Simulation summary

formula & system & functional & remark & longitudinal sound speed along c at open circuit [km/s] \\
\hline
wurtzite GaN with Yb on 16.7% of the cation sites & stress-free, one quasi-random Ga40Yb8N48 cell & GGA-PBEsol & not checked against measurements & 6.49 \\
Lu-doped wurtzite GaN with Lu on 16.7% of cation sites & stress-free, one quasi-random Ga40Lu8N48 cell & GGA-PBEsol & not checked against measurements & 6.50 \\
wurtzite Al0.75Sc0.25N with La on 8.33% of the cation sites & (0001) film at -3% biaxial strain, one quasi-random Al32Sc12La4N48 cell & DFT-LDA & not checked against measurements & 8.53 \\
wz-Al₀.₇₅Sc₀.₂₅N with Zr and compensating vacancies on 6.25% and 2.08% of the cation lattice sites, respectively & (0001) film at +3% biaxial strain, one quasi-random Al32Sc12Zr3N48 cell & r2SCAN meta-GGA & not checked against measurements & 8.17 \\
wurtzite AlN alloyed with Sr and Ti at 25% and 25% of the cation sites, respectively & stress-free, one quasi-random Al24Sr12Ti12N48 cell & GGA-PBEsol & - & 7.08 \\
wurtzite GaN alloyed with Ca and Hf at 8.33% and 8.33% of the cation sites, respectively & stress-free, one quasi-random Ga40Ca4Hf4N48 cell & r2SCAN+rVV10 & not checked against measurements & 7.07 \\
wurtzite Al0.75Sc0.25N with B on 8.33% of the cation sites & stress-free, one quasi-random Al32Sc12B4N48 cell & HSE06 hybrid DFT & - & 9.36 \\
wurtzite GaN alloyed with Mg and Si at 16.7% and 16.7% of the cation sites, respectively & (0001) film at -2% biaxial strain, one quasi-random Ga32Mg8Si8N48 cell & r2SCAN+rVV10 & not checked against measurements & 8.75 \\